Simulation summary

With harmonic transition-state theory on rev-vdW-DF2, we obtain for the elementary step Al(C2H5)2Cl* → Al(C2H5)Cl* + C2H5* on θ-CuAl2(001) with Al termination (remark: this method missed its lab check on barriers) a log10 k_fwd (s⁻¹) at 200 °C of 8.0, a log10 k_fwd (s⁻¹) at 300 °C of 8.6, a log10 k_fwd (s⁻¹) at 400 °C of 9.1, a log10 of the reverse rate constant in s⁻¹ at 300 °C, per site at unit coverages of 7.9 and a log10 of the reaction probability per gas-surface collision at 300 °C of 0.0. With scalar-relativistic CCSD(T), we obtain for an isolated neutral Li–O atom pair (zero of energy at infinitely separated atoms, lowest electronic state obtained) (remark: not checked against measurements) a potential energy of interaction with the atoms 0.6 Å apart of 40.40 eV, a potential energy of interaction with the atoms 0.7 Å apart of 26.90 eV, a potential energy of interaction with the atoms 0.8 Å apart of 16.99 eV, a potential energy of interaction with the atoms 0.9 Å apart of 9.259 eV, a potential energy of interaction with the atoms 1 Å apart of 4.103 eV and a potential energy of interaction with the atoms 1.1 Å apart of 0.836 eV. Calculations on cyclo-[CH(SiH2)CHCHCHCH] on Si-terminated NbSi2(10-12) with r2SCAN+rVV10//rev-vdW-DF2 (remark: the same calculation in rev-vdW-DF2 missed its lab check) yield a ΔE_form with SiH4, CH4 and H2 gases as the energy reference of 4.59 eV. With r2SCAN-D4//ωB97X-D3(BJ), we obtain for gaseous GeMe(NH2) (name: amido(methyl)germanium) (remark: not checked against measurements; more diffuse functions might bind the anion more; the ion is at best metastable) an AEA of 0.09 eV and a negative-ion vertical detachment energy of 0.34 eV. Calculations on [Ga(C2H3N3)(H2O)5]³⁺ in aqueous solution (octahedral, singlet, ligand bound by 1 ring N, protonated at ring N; ligand, in any protonation state: 1,2,3-triazole) with B3LYP-D4/C-PCM with no outer waters yield an internuclear distance between the most positively charged H and the O bonded to it of 0.974 Å, a zero-point energy of 497.5 kJ/mol and a coordination number of Ga of 6. Calculations on gaseous As(CF3) (name: (trifluoromethyl)arsenic) with binary-encounter-Bethe (BEB) theory on Hartree-Fock orbitals with an ωB97M-V threshold (remark: not checked against measurements) yield a Maxwellian electron-impact ionization rate coefficient at Te = 2 eV of 2e-16 m³/s, a Maxwellian electron-impact ionization rate coefficient at Te = 3 eV of 1.5e-15 m³/s, a Maxwellian electron-impact ionization rate coefficient at Te = 5 eV of 8.8e-15 m³/s and a Maxwellian electron-impact ionization rate coefficient at Te = 10 eV of 4.5e-14 m³/s. Calculations on Mg on Zn's site next to a vacancy of Zn in InGaZnO4 in P2/m (Ga and Zn ordered in rows, charge -1, spin 1/2, about C1 symmetry, nucleus: Ga with 4 O at 1.82 to 1.89 Å, 2.39 Å from the atom with the most spin) with HSE06 (remark: this charge is never the stable one; the isotropic part lacks core polarization) yield a ⁶⁹Ga isotropic hyperfine coupling of -56.8 MHz and an axial hyperfine coupling constant b of ⁶⁹Ga (with A∥ = a + 2b) of 1.10 MHz. With PBEsol ΔSCF on HSE06 geometries, we obtain for a Si atom (bonded to 2 N at 1.79 to 1.82 Å and 2 C at 1.89 to 1.91 Å; 1.4 Å into the 4H-SiC from the interface at the C face (000-1) of 4H-SiC) in a stack of N-incorporated SiO2 on the polar surfaces of 4H-SiC (remark: atoms' shifts narrowly missed their lab check; one small model of the interface; the frozen core made Si's shifts 12% too large in test molecules) a ΔBE(Si 2p) vs. the 4H-SiC interior mean of 1.09 eV, an initial-state contribution to the Si 2p core-level shift relative to the mean line inside the 4H-SiC of 0.86 eV and a screening contribution to the Si 2p binding energy shift relative to the average in the 4H-SiC interior of 0.23 eV.